Task: estimate the rev-vdW-DF2 result for the elementary step CH2CH(CH2)O* + O* → CH2CH(CH)O* + OH* on Ir(211) (remark: not checked against measurements).
Answer: reaction energy (each species adsorbed separately) -0.13 eV

Task: estimate the transition-state theory on rev-vdW-DF2//r²SCAN+rVV10 (no better than guessing on published processes) result for the initial uptake of tetrakis(ethylmethylamido)hafnium after the inhibitor acetic acid (100 Pa; a layer with a one-molecule gap in each cell wherever it stays) on clean (110) surface of tungsten in comparison with amorphous SiO2 bearing 4.1 OH per square nanometer (under 10 Pa of precursor) (remark: this method missed its lab check on sticking probabilities; first steps on ideal surfaces, not a film's selectivity; one patch of a glass that a learned potential made; the slab has a lower form; this approach missed its lab check on selectivity; uptake on SiO2 is rough; uptake on W(110) is rough).
Answer: log10 of the uptake rate on W(110) over that on SiO2 (150 °C) -24.0

Task: estimate the B2GP-PLYP-D3(BJ)//ωB97X-D3(BJ) result for gaseous SnH3Ph (name: trihydrido(phenyl)tin) (remark: not checked against measurements; the ion is at best metastable).
Answer: adiabatic electron affinity -0.36 eV and anion vertical detachment energy 1.20 eV

Task: estimate the r²SCAN result for H in an interstitial position complexed with N on a lattice site in germanium-I (at the measured lattice, charge 0, atom: N with 1 H at 1.06 Å and 3 Ge at 2.08 Å, part of the defect).
Answer: Bader charge of N (ground state) -1.33 e